Task: estimate the DFT-r2SCAN result for Ca₂BN₅ [R3̄m] (remark: without LO-TO splitting).
Answer: highest-frequency Γ mode without LO–TO splitting 2203 cm^-1